Calculated properties

At the AM05 level, hcp lithium (biaxially strained by +1.2% in the (112̄0) plane) shows a density of states within about 0.2 eV of the Fermi energy of 0.494 states/eV per atom and an average electron speed at the Fermi level of 7.867 10⁵ m/s.

At the SCAN level, hexagonal GaNbP in P6̄2m, #189 shows a density of states within about 0.2 eV of the Fermi energy of 0.458 states/eV per atom.

According to DFT (LDA), hexagonal As₄Co₂MoV in P6̄m2, #187 has a density of states within about 0.2 eV of the Fermi energy of 0.508 states/eV per atom.

At the DFT-PBEsol level, Ru2Pt in R32 shows a density of states within about 0.2 eV of the Fermi energy of 1.069 states/eV per atom.

At the DFT-r2SCAN level, hexagonal gallium nitride in P6̄m2, #187 shows a density of states within about 0.2 eV of the Fermi energy of 0.186 states/eV per atom, an average electron speed at the Fermi level of 4.995 10⁵ m/s and an energy relative to wurtzite of 1010 meV/atom.

According to optB86b-vdW, trigonal Ag₂AlCo in P3m1, #156 (under an applied pressure of 10 GPa) has a density of states within about 0.2 eV of the Fermi energy of 0.597 states/eV per atom, an average electron speed at the Fermi level of 4.243 10⁵ m/s, a spin polarisation in the vicinity of the Fermi level of -15.94 % and a max. atomic spin moment ms of 0.708 Bohr magnetons.

According to DFT-PBEsol, rhombohedral Al₆Ni in R3̄m, #166 (biaxially strained by -1.2% in the (0001) plane) has a density of states within about 0.2 eV of the Fermi energy of 0.387 states/eV per atom, a total energy per atom referenced to zero strain of 2.617 meV/atom and a direction-averaged in-plane stress σip (positive for tension) of -2.458 GPa.

According to DFT-r2SCAN, tetragonal Cu₂HgO₄Sn in I4̄2m, #121 has a density of states within about 0.2 eV of the Fermi energy of 0.538 states/eV per atom, a spin polarisation in the vicinity of the Fermi level of -62.74 % and a max. atomic spin moment ms of 0.146 Bohr magnetons.

At the DFT-PBE level, tetragonal BiBr₆Cs₂Cu in P4/mmm, #123 (lattice fixed to that of Cs₂CuBiI₆) (remark: doubtful) shows a density of states within about 0.2 eV of the Fermi energy of 0.199 states/eV per atom.

According to revPBE, hexagonal copper(II) selenide in P6₃mc, #186 has a density of states within about 0.2 eV of the Fermi energy of 0.729 states/eV per atom and an average electron speed at the Fermi level of 4.841 10⁵ m/s.

According to DFT (LDA), tetragonal AlCuLa₂ in P4/mmm, #123 has a density of states within about 0.2 eV of the Fermi energy of 0.883 states/eV per atom and an average electron speed at the Fermi level of 3.218 10⁵ m/s.

According to LAK, rhombohedral Au₄P₂Sr in R3̄m, #166 has a density of states within about 0.2 eV of the Fermi energy of 0.115 states/eV per atom.

At the LAK level, B2 RuZr (lattice fixed to that of CuZr) shows a density of states within about 0.2 eV of the Fermi energy of 0.226 states/eV per atom and an average electron speed at the Fermi level of 6.785 10⁵ m/s.

According to PBE+D3(BJ), rhombohedral NbS₄Ta in R3m, #160 (under an applied pressure of 1.5 GPa) has a density of states within about 0.2 eV of the Fermi energy of 0.785 states/eV per atom.

At the LAK level, ZrTaSnSe6 in P3m1 (+1% uniaxial strain along [11-20]) shows a density of states within about 0.2 eV of the Fermi energy of 0.294 states/eV per atom.

At the DFT-r2SCAN level, Ni3Fe in R-3m shows a density of states within about 0.2 eV of the Fermi energy of 0.916 states/eV per atom, an average electron speed at the Fermi level of 3.507 10⁵ m/s, a spin polarisation in the vicinity of the Fermi level of -69.80 % and a max. atomic spin moment ms of 2.802 Bohr magnetons. In the lab, Fe0.25Ni0.75 (Pm-3m) shows an ordered moment of 3.1 μB (single crystal, for Fe, 300 K, atomically ordered, neutron scattering).

According to DFT-PBEsol, tetragonal C₂TaW in P4/mmm, #123 (biaxially strained by +0.75% in the (001) plane) has a density of states within about 0.2 eV of the Fermi energy of 0.399 states/eV per atom, an average electron speed at the Fermi level of 8.316 10⁵ m/s and a direction-averaged in-plane stress σip (positive for tension) of 6.723 GPa.

According to DFT-PBEsol, AlGaNAs in R3m has a density of states within about 0.2 eV of the Fermi energy of 0.336 states/eV per atom and an average electron speed at the Fermi level of 6.364 10⁵ m/s.

According to revPBE, monoclinic Ge₂Si₂Ti₃V in Pm, #6 has a density of states within about 0.2 eV of the Fermi energy of 0.532 states/eV per atom.

At the DFT (LDA) level, cubic molybdenum mononitride in F4̄3m, #216 shows a density of states within about 0.2 eV of the Fermi energy of 0.998 states/eV per atom, an average electron speed at the Fermi level of 3.976 10⁵ m/s and a ΔE relative to the WC-type structure of 326.3 meV/atom.

At the DFT-PBE level, La2Ag4ZnPb in R-3m shows a density of states within about 0.2 eV of the Fermi energy of 0.435 states/eV per atom.

According to PBEsol+D3, tetragonal copper(II) sulfide in P4₂/mmc, #131 has a density of states within about 0.2 eV of the Fermi energy of 0.366 states/eV per atom and an average electron speed at the Fermi level of 6.640 10⁵ m/s.

According to DFT-PBE, tetragonal O₂PbSSn in P4/mmm, #123 (remark: doubtful) has a density of states within about 0.2 eV of the Fermi energy of 0.083 states/eV per atom.

At the DFT (LDA) level, monoclinic MoSi₄W in C2/m, #12 (under +1.5% shear between [001] and [010]) shows a density of states within about 0.2 eV of the Fermi energy of 0.085 states/eV per atom, a total energy per atom referenced to zero strain of 1.985 meV/atom and a shearing stress (τ) of 3.195 GPa.

At the DFT-PBE level, tetragonal Cu₂GaMnSe₄ in I4̄, #82 (biaxially strained by +0.8% in the (001) plane) shows a density of states within about 0.2 eV of the Fermi energy of 0.350 states/eV per atom, a spin polarisation in the vicinity of the Fermi level of 99.16 %, a max. atomic spin moment ms of 3.938 Bohr magnetons, a total energy per atom referenced to zero strain of 0.513 meV/atom and a direction-averaged in-plane stress σip (positive for tension) of 0.446 GPa.

At the DFT-PBEsol level, ThCr2Si2-type As₂BaRh₂ (under uniaxial strain of +2% in the [100] direction, other dimensions fixed) shows a density of states within about 0.2 eV of the Fermi energy of 0.711 states/eV per atom, a total energy per atom referenced to zero strain of 3.875 meV/atom and a stress along the uniaxial loading direction (positive for tension) of 2.958 GPa.

At the DFT-PBEsol level, Ti2InC in P63/mmc (+1.5% uniaxial strain along [11-20]) shows a density of states within about 0.2 eV of the Fermi energy of 0.311 states/eV per atom, a total energy per atom referenced to zero strain of 2.706 meV/atom and a stress along the uniaxial loading direction (positive for tension) of 4.005 GPa.

According to vdW-DF-cx, rhombohedral bismuth oxide in R3̄c, #167 (lattice fixed to that of Cr₂O₃) has a density of states within about 0.2 eV of the Fermi energy of 0.089 states/eV per atom.

According to DFT (LDA), rhombohedral CMoSiTa in R3m, #160 (biaxially strained by -0.8% in the (0001) plane) has a density of states within about 0.2 eV of the Fermi energy of 0.803 states/eV per atom and an average electron speed at the Fermi level of 3.800 10⁵ m/s.

At the DFT-r2SCAN level, an ultrathin sheet of ReS₄W shows a density of states within about 0.2 eV of the Fermi energy of 0.430 states/eV per atom.

At the DFT (LDA) level, tetragonal GeS₂Zn in P4/nmm, #129 (under an applied pressure of 2 GPa) shows a density of states within about 0.2 eV of the Fermi energy of 0.250 states/eV per atom.

At the DFT-PBE level, trigonal MoN₂W in P3m1, #156 (biaxially strained by +3% in the (101̄0) plane) (remark: doubtful: the average over energy may be far from the value at the Fermi level itself, and can even change the other way) shows a density of states within about 0.2 eV of the Fermi energy of 0.670 states/eV per atom.